According to DFT-r2SCAN, the (10-10) surface of Hf2TlC in P63/mmc (14.3 Å film) has a mean distance to the nearest neighbour of 2.453 Å, a distance between the film's outermost nuclei of 13.75 Å and a shortest distance between two atoms of 2.162 Å.
At the DFT-r2SCAN level, a neutral W vacancy in V₂W in I4/mmm, #139 (27-atom simulation cell, V-rich chemical potentials) shows a formation energy of 3.3 eV.